Calculated properties

Crystal & Space group & Case & Functional & Remark & Result \\
\hline
orthorhombic Ag₂Cu₃Al₈ & Cmmm & neutral aluminum vacancy defect (10-fold site), 26-atom supercell & hybrid DFT (HSE06) & - & electronic DOS in a window of about ±0.4 eV centered on the Fermi energy 0.226 states/eV per atom \\
orthorhombic TaW₅Mo₆ & Immm & (001) surface, film 6.7 angstroms in thickness & r2SCAN+SOC & - & workfunction 4.79 eV \\
ScZrTiAl & P4/nmm & neutral Zr-on-Al antisite, 32-atom cell & DFT (r2SCAN) & - & mean outward displacement of first-shell atoms from the defect site 0.053 Å; maximum host-atom displacement Δr_max 0.099 Å \\
hexagonal MgCuSb & P6₃mc & (101̄0) surface, film 11.2 angstroms in thickness & DFT (PBEsol) & - & surface energy per unit area 0.99 J/m^2 \\
Th2N2Se & P-3m1 & - & DFT (r2SCAN) & - & volume 20.3 Å^3/atom \\
orthorhombic Ta₅Nb₃Co & Imm2 & - & DFT (r2SCAN) & - & average distance from Nb to its 14 nearest neighbors 3.000 Å \\
KZnP & P63/mmc & (11-20) surface, 6.1 Å film & GAM & - & theoretical lowest direct bandgap 1.052 eV \\
BiSb₂GaSe₆ & - & neutral antimony vacancy defect (5-fold site) in a sheet, 20-atom supercell & HSEsol & doubtful & EA 5.26 eV \\
tetragonal VCr₂ & I4/mmm & - & DFT (PBEsol) & - & volume 11.7 Å^3/atom \\
monoclinic Pb₅SSe₃Te & Cm & (010) surface, film 6.5 angstroms in thickness & PET-OMAD-S (machine-learned potential) & - & surface energy per unit area 0.52 J/m^2 \\
monoclinic SrCuNiF₆ & C2 & (100) surface, film 8.1 angstroms in thickness & HLE16 & - & maximum local spin moment 1.643 μ_B \\
trigonal CaY₂Te₃ & P3̄m1 & neutral native yttrium interstitial, 24-site supercell, all Δμ = 0 relative to the elemental phases & MS0 & doubtful: it includes the strain energy of another functional's geometry & formation enthalpy 4.67 eV \\
orthorhombic NbVMoSi₂ & Cmmm & - & DFT (PBEsol) & - & ΔEf -0.53 eV per atom \\
A15 Nb₃Ir & - & - & DFT-LDA & - & electronic DOS in a window of about ±0.4 eV centered on the Fermi energy 0.778 states/eV per atom \\
monoclinic Ag₂CdGeSe₃Te & Cm & (010) surface, film 4.2 angstroms in thickness & GAM & - & EA 3.71 eV \\
Y4SiSe3 & I4/mmm & neutral Se vacancy (site 2 of 2), 32-atom cell, from the pure elements & AM05 & doubtful: it includes the strain energy of another functional's geometry & formation enthalpy 4.24 eV \\
Ga3AlN4 & R3m & neutral Ga vacancy (site 3 of 3), 32-atom cell, from the pure elements & revTPSS & doubtful: it includes the strain energy of another functional's geometry & formation enthalpy 7.02 eV \\
monoclinic Sn₂BiSb₃Te₈ & Cm & neutral tin on the tellurium site (site 7 of 8), 42-atom supercell & r2SCAN+rVV10 & - & mean outward displacement of first-shell atoms from the defect site -0.116 Å; maximum host-atom displacement Δr_max 0.227 Å \\
tetragonal BaMgPt₂Al & I4̄m2 & (100) surface, film 4.3 angstroms in thickness & DFT-LDA & - & workfunction 2.23 eV \\
tetragonal Cs₂GeI₄ & I4/mmm & (100) surface, film 5.8 angstroms in thickness & HSEsol & - & theoretical lowest direct bandgap 2.180 eV \\
monoclinic Cu₂CdSiSe₃Te & Cm & - & hybrid DFT (HSE06) & - & theoretical lowest direct bandgap 1.411 eV \\
monoclinic Sn₃Ge₄S₃Te₄ & Cm & neutral germanium vacancy defect (site 1 of 4), 42-site supercell, all Δμ = 0 relative to the elemental phases & PET-OMat-S (machine-learned potential) & - & formation enthalpy 0.07 eV \\
trigonal Mo₂Zn & P3̄m1 & (101̄0) surface, film 19.1 angstroms in thickness & hybrid DFT (HSE06) & - & electronic DOS in a window of about ±0.2 eV centered on the Fermi energy 0.425 states/eV per atom \\
monoclinic As₂Se₃ & C2/m & tungsten atom occupying an arsenic lattice site (3-fold site), sublattice concentration 1/12 & r2SCAN+rVV10 & - & total spin magnetic moment of the cell 3 μ_B; maximum local spin moment 1.686 μ_B \\
monoclinic Ti₃RhCo₄Ir₄ & P2/m & - & r2SCAN+rVV10 & - & ΔEf -0.51 eV per atom \\
AuAg₄Sn & - & thin film exposing the (010) face, ca. 9 Å thick, in the ordered crystal's own setting, outermost Sn sites occupied by Ga & hybrid DFT (HSE06) & - & workfunction 4.00 eV \\
monoclinic W₃TaNb₂Pt₆ & C2/m & - & SCAN & - & theoretical VBM–CBM gap 0.00 eV \\
hexagonal WMo₂Se₂Te₄ & P6̄m2 & bismuth atom occupying a tellurium lattice site (site 2 of 2), sublattice concentration 1/16 & hybrid DFT (HSE06) & doubtful: a missing or small moment may come from starting with too little spin, or none & theoretical largest gap near EF 0.261 eV; theoretical gap between the highest occupied and lowest unoccupied levels 0.000 eV; total spin magnetic moment of the cell 0.000 μ_B; maximum local spin moment 0.000 μ_B \\
tetragonal La₅InAl₄ & P4/mmm & neutral lanthanum vacancy defect (site 3 of 3), 40-site supercell, all Δμ = 0 relative to the elemental phases & MACE-MPA-0 (machine-learned potential) & - & formation enthalpy 1.79 eV \\
orthorhombic Sr₂HgP₂ & Cmc2₁ & antimony atom occupying a phosphorus lattice site (8-fold site), sublattice concentration 1/12 & hybrid DFT (HSE06) & - & substitution energy 0.24 eV \\
tetragonal Rb₂VF₂Br₄ & I4/mmm & - & hybrid DFT (HSE06) & - & theoretical VBM–CBM gap 2.57 eV \\
tetragonal V₃Ga₂ & P4/mbm & (100) surface, film 6.5 angstroms in thickness & BEEF-vdW & - & workfunction 4.51 eV \\